{"formula": "CsRb2AsS4", "sg": "I-42m, #121", "xc": "HSE", "calculated band gap [eV]": 3.27}